DFT results

r2SCAN gives a neutral C-site vacancy (VC) (site 4 of 4) in Ti3W3Al2C4 (space group P3m1, #156) (48-atom cell) a mean outward displacement of first-shell atoms from the defect site of 0.061 Å and a maximum host-atom displacement Δr_max of 0.065 Å.

r2SCAN+D3(BJ) gives a neutral Ga-site vacancy (VGa) in ordered Ga0.5Al0.5Se0.5S0.5 (space group P-3m1, #164) (32-atom cell) a mean outward displacement of first-shell atoms from the defect site of -0.692 Å and a maximum host-atom displacement Δr_max of 2.453 Å.

PBEsol gives a neutral Se-on-S antisite defect (SeS) (site 2 of 9) in ordered Sn0.8Ge0.2S0.9Se0.1 (space group P1, #1) (40-atom cell) a mean outward displacement of first-shell atoms from the defect site of 0.057 Å and a maximum host-atom displacement Δr_max of 0.103 Å.

r2SCAN gives a neutral Ga-on-Al antisite defect (GaAl) in CaGa2Al (space group Pnma, #62) (32-atom cell) a mean outward displacement of first-shell atoms from the defect site of -0.005 Å and a maximum host-atom displacement Δr_max of 0.040 Å.

r2SCAN+rVV10 predicts that a neutral Se vacancy in NiSe (space group P-3m1) (36-atom cell) has a mean outward displacement of first-shell atoms from the defect site of 0.003 Å and a maximum host-atom displacement Δr_max of 0.056 Å.

r2SCAN gives a neutral Pt-site vacancy (VPt) in Pt2Pd8Bi (space group P-1, #2) (33-atom cell) a mean outward displacement of first-shell atoms from the defect site of -0.037 Å and a maximum host-atom displacement Δr_max of 0.126 Å.

r2SCAN gives a neutral As-site vacancy (VAs) (site 1 of 3) in Al6PAs5 (space group P-4m2, #115) (48-atom cell) a mean outward displacement of first-shell atoms from the defect site of -0.196 Å and a maximum host-atom displacement Δr_max of 0.229 Å.

r2SCAN gives a neutral Te-on-Sb antisite (site 2 of 2) in Al5Sb3Te3 (space group Pmm2) (44-atom cell) a mean outward displacement of first-shell atoms from the defect site of 0.100 Å and a maximum host-atom displacement Δr_max of 0.121 Å.

PBEsol predicts that a neutral In-site vacancy (VIn) (10-fold site) in In10Sn4Bi (space group I4/m, #87) (30-atom cell) has a mean outward displacement of first-shell atoms from the defect site of -0.074 Å and a maximum host-atom displacement Δr_max of 0.271 Å.

r2SCAN predicts that a neutral Ni-site vacancy (VNi) (site 1 of 4) in NbPt3Ni8 (space group P3m1, #156) (36-atom cell) has a mean outward displacement of first-shell atoms from the defect site of -0.118 Å and a maximum host-atom displacement Δr_max of 0.146 Å.

PBEsol predicts that a neutral Pt-site vacancy (VPt) (next to 4 Co, 3 Fe and 5 Pt) in FeCoPt2 (space group Cm, #8) (36-atom cell) has a mean outward displacement of first-shell atoms from the defect site of -0.048 Å and a maximum host-atom displacement Δr_max of 0.086 Å.

PBEsol predicts that a neutral Mn-on-Pd antisite defect (MnPd) in MnFe11Pt2Pd2 (space group Amm2, #38) (32-atom cell) (remark: doubtful) has a mean outward displacement of first-shell atoms from the defect site of -0.050 Å and a maximum host-atom displacement Δr_max of 0.087 Å.

r2SCAN gives a neutral Al-on-Zr antisite defect (AlZr) in Zr2Ti3Al (space group P-62c, #190) (36-atom cell) a mean outward displacement of first-shell atoms from the defect site of -0.044 Å and a maximum host-atom displacement Δr_max of 0.137 Å.

r2SCAN gives a neutral As vacancy (next to 1 Al and 3 Ga) in Ga2Al2As3Sb (space group P3m1) (32-atom cell) a mean outward displacement of first-shell atoms from the defect site of -0.170 Å and a maximum host-atom displacement Δr_max of 0.558 Å.

r2SCAN gives a neutral Na vacancy in NaInP (space group C2/m) (36-atom cell) a mean outward displacement of first-shell atoms from the defect site of 0.092 Å and a maximum host-atom displacement Δr_max of 0.167 Å.

PBEsol predicts that a neutral Al vacancy (site 4 of 4) in InAl4As2Sb3 (space group Cm) (30-atom cell) has a mean outward displacement of first-shell atoms from the defect site of -0.310 Å and a maximum host-atom displacement Δr_max of 0.734 Å.

r2SCAN predicts that a neutral As-site vacancy (VAs) (site 3 of 3) in Ca2NbNi3As4 (space group P-4m2, #115) (30-atom cell) has a mean outward displacement of first-shell atoms from the defect site of -0.159 Å and a maximum host-atom displacement Δr_max of 0.411 Å.

r2SCAN+rVV10 gives a neutral Se-site vacancy (VSe) (site 2 of 4) in CrPSe4 (space group P-1, #2) (36-atom cell) a mean outward displacement of first-shell atoms from the defect site of 0.198 Å and a maximum host-atom displacement Δr_max of 1.154 Å.

r2SCAN predicts that a neutral Al-site vacancy (VAl) in Hf4ZnAlN2 (space group P-6m2, #187) (32-atom cell) has a mean outward displacement of first-shell atoms from the defect site of -0.011 Å and a maximum host-atom displacement Δr_max of 0.057 Å.

r2SCAN predicts that a neutral In-site vacancy (VIn) (next to 3 Ag, 5 Au and 4 In) in Au5Ag4In3 (space group Cm, #8) (36-atom cell) has a mean outward displacement of first-shell atoms from the defect site of -0.074 Å and a maximum host-atom displacement Δr_max of 0.222 Å.

r2SCAN predicts that a neutral Al-on-La antisite defect (AlLa) in LaAl3Ge2 (space group P6_3/mmc, #194) (48-atom cell) has a mean outward displacement of first-shell atoms from the defect site of -0.067 Å and a maximum host-atom displacement Δr_max of 0.086 Å.

r2SCAN gives a neutral Cu-site vacancy (VCu) in Li3CuCl4 (space group R3m, #160) (32-atom cell) a mean outward displacement of first-shell atoms from the defect site of 0.038 Å and a maximum host-atom displacement Δr_max of 0.081 Å.

r2SCAN predicts that a neutral O vacancy (next to 2 Sn) in Ba3AlSn2O9 (space group P-3m1) (30-atom cell) has a mean outward displacement of first-shell atoms from the defect site of 0.234 Å and a maximum host-atom displacement Δr_max of 0.234 Å.

r2SCAN gives a neutral Sn-site vacancy (VSn) in Zr4SnPN2 (space group P-6m2, #187) (32-atom cell) a mean outward displacement of first-shell atoms from the defect site of -0.012 Å and a maximum host-atom displacement Δr_max of 0.064 Å.

r2SCAN predicts that a neutral O-site vacancy (VO) (next to 1 Cr, 4 Mg and 1 Ni) in Mg6CrNiO8 (space group P4/mmm, #123) (32-atom cell) has a mean outward displacement of first-shell atoms from the defect site of -0.053 Å and a maximum host-atom displacement Δr_max of 0.327 Å.

r2SCAN predicts that a neutral Zn vacancy (next to 1 S and 3 Se) in Cd5Zn2S6Se (space group R3m) (42-atom cell) has a mean outward displacement of first-shell atoms from the defect site of -0.050 Å and a maximum host-atom displacement Δr_max of 0.182 Å.

r2SCAN gives a neutral Ti vacancy (site 2 of 2) in Ti3Ta3Si4 (space group C2) (30-atom cell) a mean outward displacement of first-shell atoms from the defect site of -0.112 Å and a maximum host-atom displacement Δr_max of 0.206 Å.

r2SCAN gives a neutral Cd-site vacancy (VCd) in Rb2Cd2SSe2 (space group C2/m, #12) (28-atom cell) a mean outward displacement of first-shell atoms from the defect site of 0.100 Å and a maximum host-atom displacement Δr_max of 0.353 Å.

r2SCAN gives a neutral Sc-on-Ga antisite defect (ScGa) (site 1 of 2) in Sc4AuGa3 (space group P4/mmm, #123) (32-atom cell) a mean outward displacement of first-shell atoms from the defect site of 0.111 Å and a maximum host-atom displacement Δr_max of 0.218 Å.

r2SCAN gives a neutral In vacancy in LiInS2 (space group Pna21) (32-atom cell) a mean outward displacement of first-shell atoms from the defect site of -0.498 Å and a maximum host-atom displacement Δr_max of 1.765 Å.

r2SCAN gives a neutral Si vacancy in MnAlSi (space group Pnma) (24-atom cell) a mean outward displacement of first-shell atoms from the defect site of -0.035 Å and a maximum host-atom displacement Δr_max of 0.245 Å.

r2SCAN predicts that a neutral Sb vacancy (site 5 of 7) in InGa3Al3Sb7 (space group P1) (28-atom cell) has a mean outward displacement of first-shell atoms from the defect site of -0.312 Å and a maximum host-atom displacement Δr_max of 1.112 Å.